{"formula": "Pt₇SnSb₂", "sg": "I4/mmm, No. 139", "case": "119Sn Mössbauer spectrum", "xc": "r²SCAN", "isomeric shift of Sn referred to CaSnO₃ or SnO₂ [mm/s]": 1.32, "nuclear quadrupole splitting of Sn [mm/s]": -0.13, "Vzz(Sn) [×10²¹ V/m²]": 1.61, "η of the EFG at Sn": 0.00}
{"formula": "C₁₁H₁₁N₃O₂S", "sg": "P1̄, No. 2", "xc": "r2SCAN+rVV10", "bulk modulus [GPa]": 12}
{"formula": "MnTi₃Sn₂(PO₄)₆", "sg": "R3, No. 146", "xc": "r2SCAN+U", "ΔEf [eV per atom]": -2.61}
{"formula": "CaY₂Al", "sg": "Immm, No. 71", "xc": "r²SCAN", "absorption cross section per unit volume of a small sphere in water from 400 to 700 nm [μm²/μm³]": 20, "absorption cross section per unit volume of a small sphere in water from 700 to 1350 nm [μm²/μm³]": 7.2}